Simulation summary

C substituting for O in monoclinic HfO$_2$ (space group P2$_1$/c, no. 14) (on the O site with 4 Hf neighbours at a mean 2.20 Å, net spin 1 μB at charge +1 and 0 μB at charge 0, in a metastable form at charge +1) was studied in DD-r2SCAN (remark: one charge is never the lowest (negative U); such values missed their lab check), where its 0 K emission peak width (FWHM) for capture of a CBM electron by the +1 charge state equals 0.53 eV. Pd substituting for Si in α-quartz SiO$_2$ (space group P3$_2$21, no. 154) (net spin 2 μB at charge 0 and 1 μB at charge -1, in a metastable form at charge -1) was studied in DFT-HSE06 (remark: the spin is unsure; a lower state was found; such values missed their lab check), where its 0 K emission peak width (FWHM) for capture of a CBM electron by the 0 charge state equals 0.57 eV and its PL band width W(0 K) for hole capture by the -1 state equals 0.56 eV. Within DD-r2SCAN, a Si vacancy defect in 3C-SiC (net spin 2 μB at charge 0 and 3 μB at charge -1, in a metastable form at charge 0) (remark: may be a broken-symmetry spin state; such values missed their lab check) is found to have a 0 K emission peak width (FWHM) for capture of a CBM electron by the 0 charge state of 0.32 eV and a PL band width W(0 K) for hole capture by the -1 state of 0.32 eV. Within DFT-r2SCAN, Ta on Si's site in beta-Si3N4 (space group P63/m) (net spin 0 μB at charge -1 and 1 μB at charge -2) (remark: the spin is unsure; such values missed their lab check) is found to have a PL band width W(0 K) for hole capture by the -2 state of 0.50 eV. Within HISS, Ti substituting for Ga in wurtzite GaN (space group P6$_3$mc, no. 186) (net spin 0 μB at charge +1 and 1 μB at charge 0) (remark: such values missed their lab check) is found to have a PL band width W(0 K) for hole capture by the 0 state of 0.55 eV. A Rh interstitial defect in Si-I (net spin 2 μB at charge +1 and 1 μB at charge 0) was studied in DFT-HSE06 (remark: such values missed their lab check), where its 0 K emission peak width (FWHM) for capture of a CBM electron by the +1 charge state equals 0.03 eV. A vacancy of O next to a vacancy of O in bixbyite In2O3 (space group Ia-3) (net spin 1 μB at charge +3 and 0 μB at charge +2, in a metastable form at charge +3) was studied in DFT-HSE06 (remark: one charge is never the lowest (negative U); the pair isn't bound at some charges; such values missed their lab check), where its 0 K emission peak width (FWHM) for capture of a CBM electron by the +3 charge state equals 0.35 eV.